Relaxed structures from a DFT study of interstitial Hf inside the layer in free-standing monolayer 1T-HfSe2

They can include metastable forms and reference structures, such as a clean host or a free molecule. Learned potentials proposed many of the starting structures, and made any amorphous part.

A slab (Hf37Se72, charge +2, net moment 2 μB), relaxed in HSE06:
109
Lattice="22.623 0 0 -11.3115 19.5921 0 0 0 19" pbc="T T F"
Se 20.378 1.434 7.506
Se 11.431 16.93 7.507
Se 7.637 17.471 7.749
Se 16.82 1.203 7.801
Se 9.453 13.964 7.801
Se 5.693 14.111 7.798
Se 1.891 14.154 7.808
Se 3.756 17.467 7.798
Se 13.149 1.143 7.933
Se -1.888 7.619 7.908
Se 3.802 10.85 7.875
Se 7.564 10.816 7.933
Se -3.789 10.874 7.891
Se 0.001 10.873 7.861
Se -5.658 14.148 7.91
Se -1.895 14.157 7.861
Se -0.015 17.46 7.876
Se 9.397 1.13 8.007
Se 11.26 4.357 8.047
Se 15.027 4.385 7.971
Se 18.823 4.42 7.965
Se 1.904 7.592 7.951
Se 5.677 7.574 8.006
Se 9.403 7.574 8.047
Se 13.156 7.596 8.011
Se 16.921 7.623 7.957
Se 11.311 10.822 7.972
Se 15.062 10.842 7.958
Se 13.24 14.09 7.966
Se -3.786 17.445 7.952
Se 5.596 1.094 8.142
Se 0.078 4.314 8.051
Se 3.744 4.3 8.142
Se 7.478 4.318 8.119
Se -7.537 17.5 8.051
Hf 10.731 19.256 8.24
Se 1.704 0.987 8.463
Hf 18.659 0.118 9.219
Hf 9.431 16.099 9.219
Hf 5.652 16.325 9.257
Hf 15.016 0.019 9.435
Hf -1.9 9.824 9.444
Hf 1.884 9.828 9.428
Hf -3.753 13.035 9.445
Hf 7.523 12.995 9.435
Hf 0.009 13.067 9.383
Hf 3.769 13.069 9.36
Hf -1.858 16.31 9.43
Hf 1.89 16.322 9.36
Hf 11.312 0 9.502
Hf -1.892 3.279 9.499
Hf 16.912 3.35 9.494
Hf -3.79 6.563 9.499
Hf -0.047 6.622 9.504
Hf -5.656 9.795 9.5
Hf 5.656 9.796 9.501
Hf -7.521 13.027 9.501
Hf 11.357 12.97 9.497
Hf -5.6 16.24 9.506
Hf -9.417 16.31 9.5
Hf 9.421 3.27 9.644
Hf 13.17 3.282 9.572
Hf 7.542 6.524 9.643
Hf 11.302 6.525 9.619
Hf 3.788 6.598 9.567
Hf 15.064 6.556 9.555
Hf 9.427 9.764 9.573
Hf 13.21 9.767 9.556
Hf -3.704 19.574 9.567
Hf 5.659 3.267 9.744
Hf 1.881 3.496 9.783
Hf -7.346 19.473 9.78
Se 9.612 18.61 10.534
Hf 0.585 0.342 10.755
Se 18.849 2.091 10.949
Se 3.833 15.275 10.884
Se 7.567 15.294 10.859
Se 11.235 15.279 10.95
Se 5.717 18.499 10.86
Se -1.928 5.501 11.033
Se -3.751 8.749 11.041
Se -0.001 8.77 11.028
Se -5.61 11.968 11.042
Se -1.846 11.995 10.989
Se 1.907 12.018 10.955
Se 5.635 12.02 10.996
Se -7.512 15.172 11.034
Se -3.717 15.206 11.03
Se 0.05 15.235 10.956
Se 1.915 18.463 10.997
Se 11.327 2.133 11.128
Se 15.098 2.147 11.05
Se 13.207 5.435 11.14
Se 16.97 5.444 11.09
Se 7.51 8.743 11.127
Se 11.31 8.719 11.14
Se 15.1 8.718 11.108
Se 3.746 8.777 11.069
Se 9.407 12.001 11.05
Se 13.199 11.974 11.091
Se -1.838 18.449 11.07
Se 7.554 2.125 11.205
Se 9.42 5.439 11.195
Se 5.617 5.48 11.204
Se 1.858 5.63 11.201
Se -5.509 18.388 11.2
Se 3.672 2.12 11.252
Se -0.12 2.665 11.494
Se -9.068 18.159 11.491

A slab (Hf37Se72, charge +1, net moment 1 μB), relaxed in HSE06:
109
Lattice="22.623 0 0 -11.3115 19.5921 0 0 0 19" pbc="T T F"
Se 20.371 1.42 7.492
Se 11.415 16.922 7.488
Se 7.565 17.428 7.703
Se 16.825 1.189 7.787
Se 9.441 13.974 7.789
Se 1.882 14.148 7.836
Se 5.671 14.1 7.804
Se 3.736 17.453 7.803
Se 13.148 1.132 7.923
Se -1.873 7.615 7.927
Se 3.788 10.848 7.892
Se 7.554 10.82 7.926
Se -3.782 10.879 7.909
Se 0.001 10.872 7.889
Se -5.655 14.163 7.929
Se -1.896 14.157 7.889
Se -0.023 17.448 7.891
Se 9.396 1.12 8.003
Se 11.271 4.357 8.021
Se 15.039 4.383 7.95
Se 18.844 4.414 7.957
Se 1.901 7.588 7.969
Se 5.667 7.577 8.005
Se 9.408 7.583 8.022
Se 13.167 7.603 7.99
Se 16.935 7.626 7.952
Se 11.314 10.834 7.953
Se 15.07 10.855 7.954
Se 13.243 14.114 7.961
Se -3.79 17.444 7.97
Se 0.096 4.307 8.064
Se 7.488 4.324 8.1
Se -7.534 17.523 8.066
Se 5.596 1.097 8.154
Se 3.748 4.297 8.154
Hf 10.797 19.286 8.204
Se 1.728 0.997 8.509
Hf 18.71 0.084 9.185
Hf 9.426 16.157 9.187
Hf 5.657 16.328 9.267
Hf 15.039 0.011 9.422
Hf 7.528 13.016 9.425
Hf 0.005 13.064 9.415
Hf 3.77 13.068 9.386
Hf 1.891 16.323 9.385
Hf 11.313 0 9.501
Hf -1.876 3.249 9.498
Hf 13.177 3.276 9.543
Hf 16.929 3.324 9.468
Hf -3.78 6.547 9.498
Hf -0.031 6.594 9.529
Hf 15.073 6.55 9.533
Hf -5.656 9.798 9.5
Hf -1.898 9.814 9.466
Hf 1.887 9.819 9.458
Hf 5.656 9.795 9.503
Hf 9.425 9.774 9.546
Hf 13.209 9.779 9.534
Hf -7.533 13.049 9.501
Hf -3.761 13.042 9.467
Hf 11.344 12.999 9.472
Hf -9.439 16.35 9.501
Hf -5.617 16.267 9.531
Hf -1.865 16.317 9.457
Hf 9.421 3.27 9.617
Hf 7.542 6.524 9.618
Hf 11.307 6.529 9.587
Hf 3.783 6.575 9.579
Hf -3.724 19.581 9.577
Hf 5.655 3.264 9.737
Hf 1.885 3.432 9.811
Hf -7.394 19.507 9.814
Se 9.587 18.594 10.487
Hf 0.522 0.297 10.789
Se 7.565 15.295 10.848
Se 5.718 18.497 10.846
Se 18.847 2.071 10.933
Se 3.823 15.269 10.903
Se 11.215 15.287 10.936
Se 15.103 2.149 11.03
Se -1.932 5.48 11.04
Se -3.759 8.738 11.046
Se -0.003 8.758 11.049
Se -5.624 11.968 11.047
Se -1.856 11.99 11.011
Se 1.903 12.01 10.981
Se 5.645 12.015 11
Se 9.412 12.004 11.033
Se -7.532 15.181 11.042
Se -3.727 15.211 11.049
Se 0.041 15.236 10.981
Se 1.918 18.474 10.998
Se 11.336 2.144 11.11
Se 13.209 5.435 11.111
Se 16.966 5.43 11.07
Se 7.524 8.744 11.112
Se 11.312 8.721 11.113
Se 15.093 8.714 11.091
Se 3.757 8.771 11.078
Se 13.186 11.978 11.073
Se -1.835 18.461 11.077
Se 7.577 2.139 11.198
Se 9.431 5.445 11.167
Se 5.64 5.491 11.199
Se 1.868 5.616 11.212
Se -5.511 18.403 11.213
Se 3.745 2.163 11.297
Se -0.105 2.662 11.505
Se -9.052 18.172 11.512

A slab (Hf37Se72, charge +1, net moment 3 μB), relaxed in HSE06:
109
Lattice="22.623 0 0 -11.3115 19.5921 0 0 0 19" pbc="T T F"
Se 20.376 1.428 7.51
Se 11.426 16.928 7.509
Se 16.821 1.199 7.811
Se 9.45 13.967 7.813
Se 5.691 14.117 7.814
Se 1.895 14.155 7.83
Se 3.761 17.461 7.814
Se 7.632 17.467 7.765
Se 13.155 1.137 7.93
Se -1.887 7.623 7.911
Se 1.903 7.599 7.945
Se 7.562 10.824 7.931
Se -3.785 10.877 7.899
Se 0.003 10.878 7.869
Se 3.801 10.858 7.887
Se -5.654 14.146 7.914
Se -1.89 14.156 7.87
Se -3.78 17.44 7.946
Se -0.008 17.454 7.887
Se 9.404 1.126 7.998
Se 0.074 4.317 8.048
Se 11.266 4.356 8.029
Se 15.033 4.385 7.969
Se 18.822 4.42 7.96
Se 5.677 7.582 7.998
Se 9.406 7.58 8.03
Se 13.161 7.6 8.004
Se 16.924 7.625 7.953
Se 11.313 10.827 7.972
Se 15.065 10.846 7.955
Se 13.239 14.09 7.964
Se -7.536 17.496 8.049
Se 5.596 1.088 8.118
Se 3.741 4.302 8.117
Se 7.484 4.321 8.097
Hf 10.723 19.249 8.252
Se 1.704 0.984 8.449
Hf 18.655 0.112 9.232
Hf 9.423 16.098 9.233
Hf 5.649 16.323 9.29
Hf 15.016 0.017 9.446
Hf 1.885 9.827 9.439
Hf 7.522 12.995 9.448
Hf 0.012 13.068 9.402
Hf 3.77 13.068 9.382
Hf -1.858 16.312 9.44
Hf 1.891 16.324 9.382
Hf 11.312 0 9.503
Hf -1.894 3.282 9.499
Hf 16.914 3.348 9.499
Hf -3.788 6.562 9.499
Hf -0.044 6.62 9.5
Hf 15.064 6.555 9.549
Hf -5.655 9.796 9.501
Hf -1.897 9.825 9.453
Hf 5.656 9.796 9.504
Hf -7.523 13.031 9.503
Hf -3.751 13.037 9.454
Hf 11.356 12.974 9.503
Hf -5.601 16.243 9.503
Hf -9.417 16.311 9.501
Hf 9.422 3.269 9.625
Hf 13.171 3.28 9.564
Hf 7.541 6.525 9.625
Hf 11.3 6.525 9.604
Hf 3.789 6.599 9.558
Hf 9.426 9.767 9.566
Hf 13.209 9.768 9.551
Hf -3.702 19.574 9.558
Hf 5.664 3.27 9.715
Hf 1.889 3.494 9.769
Hf -7.342 19.48 9.769
Se 9.611 18.61 10.549
Hf 0.592 0.343 10.744
Se 3.828 15.272 10.909
Se 7.572 15.292 10.887
Se 5.718 18.505 10.886
Se 18.849 2.096 10.953
Se -1.928 5.502 11.038
Se -3.754 8.746 11.047
Se -0.003 8.765 11.032
Se -5.613 11.967 11.049
Se -1.851 11.992 11
Se 1.905 12.012 10.977
Se 5.635 12.012 11.009
Se -7.511 15.172 11.041
Se -3.722 15.207 11.034
Se 0.045 15.236 10.977
Se 11.238 15.276 10.954
Se 1.909 18.467 11.008
Se 11.321 2.138 11.119
Se 15.094 2.152 11.057
Se 13.203 5.436 11.134
Se 16.967 5.446 11.088
Se 7.511 8.735 11.12
Se 11.309 8.715 11.135
Se 15.097 8.716 11.104
Se 3.749 8.769 11.075
Se 9.41 11.995 11.06
Se 13.2 11.97 11.092
Se -1.843 18.455 11.075
Se 3.678 2.124 11.237
Se 7.551 2.13 11.191
Se 9.418 5.438 11.176
Se 5.62 5.474 11.191
Se 1.861 5.626 11.19
Se -5.509 18.393 11.191
Se -0.114 2.663 11.49
Se -9.063 18.164 11.491

A slab (Hf37Se72, net moment 2 μB), relaxed in HSE06:
109
Lattice="22.623 0 0 -11.3115 19.5921 0 0 0 19" pbc="T T F"
Se 20.373 1.418 7.494
Se 11.413 16.92 7.488
Se 7.564 17.427 7.711
Se 16.829 1.186 7.791
Se 9.44 13.976 7.795
Se 1.884 14.148 7.845
Se 5.671 14.103 7.808
Se 3.739 17.45 7.806
Se 13.151 1.129 7.917
Se 15.043 4.383 7.948
Se 18.843 4.415 7.95
Se -1.872 7.618 7.928
Se 16.937 7.628 7.947
Se 7.553 10.823 7.922
Se -3.779 10.881 7.912
Se 0.002 10.874 7.89
Se 3.788 10.852 7.898
Se 15.072 10.857 7.95
Se -5.653 14.162 7.932
Se -1.894 14.157 7.89
Se -0.019 17.446 7.896
Se 9.399 1.119 8
Se 11.272 4.356 8.009
Se 1.901 7.592 7.965
Se 5.668 7.581 8.002
Se 9.408 7.585 8.011
Se 13.169 7.605 7.986
Se 11.316 10.837 7.953
Se 13.244 14.111 7.956
Se -3.787 17.442 7.966
Se 5.596 1.094 8.14
Se 0.094 4.31 8.063
Se 3.746 4.299 8.14
Se 7.491 4.326 8.091
Se -7.532 17.519 8.066
Hf 10.794 19.281 8.211
Se 1.729 0.998 8.5
Hf 18.708 0.079 9.193
Hf 9.42 16.156 9.195
Hf 5.653 16.325 9.282
Hf 15.037 0.011 9.425
Hf 7.527 13.015 9.43
Hf 0.006 13.065 9.423
Hf 3.769 13.067 9.394
Hf 1.889 16.324 9.393
Hf 11.313 0 9.501
Hf -1.877 3.252 9.498
Hf 13.179 3.275 9.538
Hf 16.931 3.323 9.469
Hf -3.779 6.547 9.497
Hf 15.073 6.549 9.529
Hf -0.031 6.593 9.527
Hf -5.656 9.798 9.5
Hf -1.896 9.814 9.47
Hf 1.886 9.819 9.463
Hf 5.656 9.796 9.503
Hf 9.426 9.775 9.542
Hf 13.208 9.779 9.531
Hf -7.534 13.05 9.503
Hf -3.76 13.043 9.472
Hf 11.344 13.001 9.475
Hf -9.439 16.348 9.502
Hf -5.619 16.268 9.53
Hf -1.866 16.317 9.462
Hf 9.423 3.269 9.61
Hf 7.542 6.526 9.611
Hf 11.307 6.528 9.579
Hf 3.784 6.577 9.576
Hf -3.723 19.581 9.574
Hf 5.659 3.267 9.722
Hf 1.89 3.434 9.804
Hf -7.392 19.511 9.807
Se 9.586 18.593 10.497
Hf 0.525 0.299 10.782
Se 18.845 2.074 10.934
Se 3.82 15.268 10.913
Se 7.566 15.294 10.863
Se 11.217 15.284 10.938
Se 5.718 18.5 10.861
Se 15.101 2.151 11.034
Se -1.934 5.482 11.045
Se -0.006 8.756 11.05
Se -1.858 11.988 11.015
Se 1.902 12.008 10.994
Se 5.643 12.012 11.004
Se 9.411 12.001 11.039
Se -7.531 15.179 11.049
Se 0.039 15.237 10.993
Se 1.915 18.475 11.001
Se 11.333 2.146 11.105
Se 13.207 5.435 11.111
Se 16.964 5.43 11.067
Se -3.761 8.737 11.051
Se 7.524 8.74 11.108
Se 11.311 8.718 11.113
Se 15.091 8.712 11.088
Se 3.758 8.768 11.084
Se -5.625 11.966 11.053
Se 13.185 11.976 11.073
Se -3.731 15.21 11.051
Se -1.837 18.463 11.083
Se 7.574 2.141 11.195
Se 9.43 5.444 11.158
Se 5.64 5.488 11.196
Se 1.869 5.613 11.207
Se -5.513 18.406 11.209
Se 3.746 2.164 11.289
Se -0.104 2.662 11.504
Se -9.053 18.173 11.512

A slab (Hf37Se72), relaxed in HSE06:
109
Lattice="22.623 0 0 -11.3115 19.5921 0 0 0 19" pbc="T T F"
Se 11.384 16.941 7.444
Se 20.37 1.39 7.454
Se 7.519 17.404 7.649
Se 16.817 1.182 7.744
Se 9.43 13.975 7.742
Se 1.864 14.137 7.832
Se 5.65 14.085 7.774
Se 3.711 17.443 7.774
Se 13.137 1.131 7.901
Se 15.049 4.382 7.924
Se 3.775 10.834 7.893
Se 7.546 10.811 7.901
Se 11.319 10.841 7.92
Se -3.773 10.882 7.924
Se -0.004 10.862 7.908
Se 15.082 10.876 7.947
Se -5.652 14.189 7.948
Se -1.905 14.157 7.906
Se -0.04 17.444 7.892
Se 9.391 1.12 8.012
Se 11.274 4.359 8.007
Se 18.892 4.381 7.956
Se -1.851 7.602 7.952
Se 1.9 7.575 8.004
Se 5.663 7.571 8.015
Se 9.411 7.583 8.007
Se 13.178 7.608 7.968
Se 16.961 7.622 7.95
Se 13.24 14.172 7.95
Se -3.798 17.45 7.998
Se 0.129 4.296 8.091
Se 7.498 4.33 8.109
Se -7.525 17.556 8.082
Se 5.613 1.108 8.184
Se 3.763 4.305 8.189
Hf 10.859 19.325 8.207
Se 1.799 1.038 8.529
Hf 18.721 0.064 9.137
Hf 9.419 16.182 9.137
Hf 5.65 16.323 9.234
Hf 15.042 0.008 9.387
Hf 16.961 3.306 9.423
Hf 7.529 13.024 9.386
Hf 11.345 13.037 9.416
Hf -0.006 13.058 9.428
Hf 3.764 13.063 9.374
Hf 1.883 16.32 9.374
Hf 11.31 0.001 9.495
Hf -1.797 3.117 9.505
Hf 13.192 3.275 9.518
Hf -3.753 6.501 9.5
Hf 15.092 6.547 9.505
Hf -5.654 9.798 9.499
Hf -1.901 9.797 9.492
Hf 1.883 9.806 9.478
Hf 5.657 9.794 9.497
Hf 9.432 9.788 9.516
Hf 13.216 9.797 9.502
Hf -3.778 13.047 9.49
Hf -7.559 13.094 9.494
Hf -1.878 16.319 9.475
Hf -9.513 16.485 9.498
Hf 9.43 3.273 9.617
Hf 7.549 6.53 9.618
Hf 11.319 6.536 9.565
Hf -0.03 6.558 9.58
Hf 3.782 6.567 9.611
Hf -5.646 16.287 9.574
Hf -3.733 19.583 9.606
Hf 5.661 3.268 9.762
Hf -7.409 19.523 9.849
Hf 1.893 3.41 9.857
Se 9.536 18.57 10.453
Hf 0.482 0.263 10.784
Se 7.553 15.291 10.806
Se 5.707 18.487 10.807
Se 18.839 2.033 10.91
Se 3.815 15.264 10.884
Se 11.182 15.3 10.906
Se 15.114 2.143 10.995
Se -1.926 5.425 11.046
Se 16.967 5.406 11.048
Se -3.767 8.719 11.049
Se -5.646 11.973 11.045
Se -1.862 11.988 11.026
Se 1.904 12.011 10.986
Se 5.651 12.023 10.979
Se 9.415 12.018 10.991
Se 13.165 11.993 11.043
Se -7.574 15.213 11.04
Se 0.042 15.236 10.985
Se 1.926 18.474 10.979
Se 11.355 2.15 11.1
Se 13.22 5.436 11.087
Se 11.318 8.732 11.085
Se 15.087 8.712 11.071
Se -0.004 8.755 11.075
Se 3.77 8.785 11.093
Se 7.54 8.76 11.1
Se -3.731 15.212 11.071
Se -1.818 18.464 11.09
Se 7.604 2.151 11.218
Se 5.666 5.509 11.22
Se 9.451 5.457 11.16
Se -5.498 18.415 11.249
Se 3.796 2.188 11.345
Se 1.885 5.62 11.253
Se -0.072 2.645 11.551
Se -9.038 18.2 11.556

A slab (Hf37Se72, net moment 4 μB), relaxed in HSE06:
109
Lattice="22.623 0 0 -11.3115 19.5921 0 0 0 19" pbc="T T F"
Se 20.377 1.427 7.511
Se 11.424 16.932 7.509
Se 16.82 1.199 7.806
Se 9.448 13.967 7.805
Se 5.689 14.12 7.816
Se 1.895 14.155 7.823
Se 3.761 17.459 7.816
Se 7.627 17.465 7.769
Se 13.153 1.136 7.925
Se -1.886 7.624 7.907
Se 1.903 7.601 7.949
Se 7.559 10.823 7.925
Se -3.785 10.876 7.898
Se 0.006 10.879 7.871
Se 3.797 10.858 7.889
Se -5.652 14.147 7.906
Se -1.887 14.157 7.871
Se -3.777 17.439 7.948
Se -0.009 17.451 7.888
Se 9.404 1.124 7.985
Se 0.071 4.321 8.05
Se 11.267 4.354 8.021
Se 15.032 4.386 7.966
Se 18.824 4.421 7.961
Se 5.675 7.582 7.985
Se 9.403 7.581 8.021
Se 13.16 7.598 7.99
Se 16.925 7.625 7.953
Se 11.314 10.825 7.965
Se 15.066 10.845 7.952
Se 13.241 14.091 7.96
Se -7.534 17.493 8.048
Se 5.597 1.087 8.113
Se 3.74 4.304 8.113
Se 7.484 4.321 8.091
Hf 10.715 19.246 8.264
Se 1.705 0.985 8.443
Hf 18.648 0.114 9.235
Hf 9.423 16.091 9.235
Hf 5.65 16.323 9.298
Hf 15.008 0.013 9.444
Hf 1.889 9.83 9.442
Hf 7.516 12.99 9.444
Hf 0.017 13.071 9.406
Hf 3.771 13.069 9.387
Hf -1.854 16.313 9.441
Hf 1.893 16.323 9.387
Hf 11.312 0 9.502
Hf -1.897 3.286 9.501
Hf 16.908 3.35 9.496
Hf -3.79 6.566 9.5
Hf -0.042 6.626 9.505
Hf 15.056 6.556 9.547
Hf -5.656 9.797 9.499
Hf -1.893 9.832 9.453
Hf 5.656 9.797 9.503
Hf 13.205 9.762 9.546
Hf -7.521 13.028 9.499
Hf -3.744 13.037 9.453
Hf 11.355 12.968 9.496
Hf -5.595 16.242 9.503
Hf -9.414 16.306 9.5
Hf 9.42 3.27 9.618
Hf 13.166 3.279 9.561
Hf 7.541 6.524 9.618
Hf 11.295 6.522 9.597
Hf 3.796 6.603 9.56
Hf 9.422 9.764 9.561
Hf -3.695 19.578 9.558
Hf 5.663 3.269 9.706
Hf 1.89 3.501 9.768
Hf -7.335 19.477 9.767
Se 9.611 18.609 10.557
Hf 0.601 0.347 10.735
Se 3.828 15.271 10.913
Se 7.574 15.289 10.891
Se 5.717 18.506 10.891
Se 18.846 2.1 10.952
Se -1.93 5.502 11.04
Se -3.755 8.748 11.046
Se -0.004 8.767 11.036
Se -5.614 11.967 11.046
Se -1.85 11.994 11.011
Se 1.908 12.012 10.983
Se 5.638 12.011 11.02
Se -7.512 15.17 11.039
Se -3.721 15.205 11.035
Se 0.044 15.238 10.982
Se 11.242 15.271 10.952
Se 1.909 18.469 11.019
Se 11.322 2.142 11.115
Se 15.091 2.154 11.053
Se 13.2 5.436 11.13
Se 16.965 5.447 11.092
Se 7.516 8.735 11.115
Se 11.307 8.715 11.13
Se 15.097 8.717 11.101
Se 3.752 8.771 11.08
Se 9.411 11.992 11.053
Se 13.199 11.969 11.093
Se -1.841 18.456 11.078
Se 3.684 2.127 11.234
Se 7.551 2.133 11.187
Se 9.418 5.438 11.181
Se 5.623 5.473 11.188
Se 1.863 5.626 11.197
Se -5.508 18.392 11.196
Se -0.112 2.66 11.491
Se -9.063 18.164 11.49

A slab (Hf37Se72, charge -1, net moment 1 μB), relaxed in r2SCAN+rVV10:
109
Lattice="22.5286 0 0 -11.2643 19.5103 0 0 0 19" pbc="T T F"
Se 20.291 1.41 7.497
Se 11.364 16.858 7.491
Se 7.531 17.354 7.724
Se 16.757 1.178 7.797
Se 9.397 13.922 7.8
Se 5.644 14.048 7.821
Se 3.724 17.374 7.819
Se 13.096 1.12 7.915
Se 14.977 4.364 7.944
Se -1.867 7.589 7.929
Se 16.864 7.596 7.946
Se -3.763 10.835 7.916
Se 0.003 10.831 7.894
Se 3.767 10.811 7.901
Se 7.516 10.782 7.917
Se 11.267 10.79 7.947
Se 15.009 10.809 7.948
Se -5.626 14.1 7.931
Se -1.882 14.097 7.895
Se 1.876 14.09 7.854
Se -0.017 17.367 7.9
Se 9.361 1.109 7.986
Se 11.224 4.335 7.995
Se 18.759 4.401 7.95
Se 1.889 7.564 7.962
Se 5.64 7.551 7.987
Se 9.365 7.555 7.996
Se 13.112 7.572 7.976
Se 13.189 14.048 7.954
Se -3.769 17.363 7.964
Se 5.574 1.087 8.12
Se 0.085 4.296 8.06
Se 3.728 4.281 8.119
Se 7.46 4.307 8.071
Se -7.499 17.436 8.062
Hf 10.739 19.199 8.227
Se 1.723 0.99 8.478
Hf 18.62 0.079 9.208
Hf 9.378 16.085 9.211
Hf 5.629 16.257 9.302
Hf 14.968 0.01 9.435
Hf 0.013 13.014 9.435
Hf 3.756 13.014 9.408
Hf 7.492 12.958 9.439
Hf 1.884 16.256 9.408
Hf 11.266 0 9.5
Hf -1.877 3.253 9.498
Hf 13.115 3.26 9.533
Hf 16.85 3.31 9.471
Hf -3.768 6.527 9.498
Hf 14.999 6.52 9.528
Hf -0.026 6.573 9.525
Hf 9.38 9.729 9.536
Hf 13.145 9.732 9.529
Hf -5.633 9.758 9.5
Hf -1.881 9.78 9.472
Hf 1.885 9.783 9.467
Hf 5.632 9.756 9.502
Hf 11.292 12.94 9.473
Hf -7.499 12.989 9.5
Hf -3.735 12.992 9.473
Hf -5.585 16.201 9.529
Hf -9.391 16.269 9.501
Hf -1.849 16.251 9.467
Hf 9.382 3.255 9.594
Hf 7.509 6.497 9.595
Hf 11.252 6.497 9.567
Hf 3.773 6.553 9.564
Hf -3.701 19.5 9.564
Hf 5.637 3.254 9.7
Hf 1.888 3.425 9.786
Hf -7.349 19.432 9.788
Se 9.55 18.521 10.515
Hf 0.54 0.301 10.766
Se 18.767 2.075 10.935
Se 3.807 15.205 10.931
Se 7.54 15.231 10.881
Se 11.18 15.217 10.939
Se 5.696 18.426 10.879
Se 15.036 2.148 11.037
Se -1.926 5.464 11.045
Se -1.848 11.939 11.026
Se 9.378 11.949 11.04
Se 1.9 11.956 11.007
Se 5.626 11.96 11.016
Se -7.495 15.112 11.048
Se 0.041 15.177 11.007
Se 1.908 18.403 11.014
Se 11.284 2.144 11.101
Se 9.39 5.421 11.149
Se 13.149 5.414 11.107
Se 16.891 5.412 11.068
Se -3.744 8.702 11.052
Se -0.003 8.72 11.054
Se 3.748 8.729 11.086
Se 7.498 8.7 11.103
Se 11.263 8.68 11.108
Se 15.027 8.677 11.084
Se -5.6 11.917 11.053
Se 13.132 11.924 11.07
Se -3.712 15.147 11.056
Se -1.828 18.392 11.086
Se 7.542 2.137 11.182
Se 5.621 5.462 11.182
Se 1.866 5.586 11.199
Se -5.488 18.334 11.203
Se 3.734 2.156 11.274
Se -0.101 2.641 11.497
Se -9.013 18.099 11.509

A slab (Hf37Se72, charge -2, net moment 2 μB), relaxed in r2SCAN+rVV10:
109
Lattice="22.5286 0 0 -11.2643 19.5103 0 0 0 19" pbc="T T F"
Se 20.283 1.417 7.486
Se 11.375 16.875 7.502
Se 7.539 17.36 7.714
Se 16.755 1.182 7.793
Se 9.406 13.924 7.793
Se 5.648 14.047 7.8
Se 1.873 14.09 7.832
Se 3.723 17.379 7.803
Se 13.09 1.122 7.916
Se 14.973 4.366 7.942
Se -1.868 7.588 7.922
Se 16.865 7.596 7.948
Se -3.764 10.835 7.904
Se 0.003 10.831 7.885
Se 3.77 10.806 7.883
Se 7.52 10.778 7.91
Se 11.27 10.786 7.941
Se 15.012 10.807 7.95
Se -5.626 14.098 7.928
Se -1.884 14.1 7.889
Se -0.023 17.372 7.889
Se 9.355 1.111 7.999
Se 11.221 4.335 8.009
Se 18.76 4.4 7.954
Se 5.644 7.547 7.992
Se 1.893 7.561 7.963
Se 9.367 7.55 8.007
Se 13.111 7.569 7.976
Se 13.194 14.044 7.956
Se -3.77 17.369 7.97
Se 5.572 1.09 8.141
Se 0.088 4.298 8.062
Se 3.733 4.28 8.135
Se 7.46 4.306 8.088
Se -7.498 17.436 8.07
Hf 10.726 19.214 8.237
Se 1.722 0.995 8.484
Hf 18.614 0.083 9.207
Hf 9.381 16.083 9.207
Hf 5.623 16.253 9.279
Hf 14.964 0.012 9.426
Hf 0.01 13.012 9.418
Hf 3.753 13.012 9.387
Hf 7.493 12.954 9.422
Hf 1.88 16.255 9.391
Hf 11.264 0 9.505
Hf -1.873 3.246 9.5
Hf 13.116 3.262 9.543
Hf 16.845 3.32 9.471
Hf -3.767 6.526 9.499
Hf 14.999 6.524 9.533
Hf -0.032 6.583 9.527
Hf 9.384 9.728 9.539
Hf 13.149 9.727 9.534
Hf -5.63 9.753 9.501
Hf -1.884 9.783 9.467
Hf 1.883 9.783 9.458
Hf 5.634 9.756 9.497
Hf 11.296 12.927 9.474
Hf -7.492 12.978 9.504
Hf -3.733 12.987 9.471
Hf -9.381 16.249 9.504
Hf -5.578 16.192 9.534
Hf -1.851 16.248 9.466
Hf 9.385 3.256 9.614
Hf 7.513 6.5 9.612
Hf 11.256 6.498 9.584
Hf 3.774 6.559 9.574
Hf -3.7 19.499 9.583
Hf 5.643 3.258 9.724
Hf 1.886 3.433 9.794
Hf -7.353 19.429 9.801
Se 9.543 18.52 10.519
Hf 0.529 0.319 10.765
Se 18.764 2.074 10.937
Se 3.807 15.203 10.914
Se 7.534 15.231 10.864
Se 11.179 15.212 10.938
Se 5.692 18.419 10.866
Se 15.036 2.142 11.037
Se -1.925 5.465 11.045
Se -1.844 11.94 11.026
Se 9.372 11.95 11.035
Se 1.901 11.96 10.992
Se 5.624 11.964 11.004
Se 0.044 15.174 10.996
Se 1.909 18.398 11.009
Se 11.287 2.14 11.119
Se 13.149 5.413 11.116
Se 16.894 5.412 11.077
Se -3.744 8.702 11.052
Se -0.002 8.726 11.057
Se 3.748 8.736 11.085
Se 7.496 8.707 11.114
Se 11.261 8.681 11.115
Se 15.03 8.676 11.098
Se -5.599 11.912 11.056
Se 13.133 11.922 11.08
Se -7.494 15.107 11.052
Se -3.709 15.143 11.065
Se -1.827 18.388 11.094
Se 7.541 2.134 11.204
Se 9.392 5.424 11.171
Se 5.617 5.467 11.199
Se 1.864 5.592 11.206
Se -5.495 18.327 11.214
Se 3.725 2.153 11.29
Se -0.103 2.655 11.514
Se -9.037 18.098 11.505
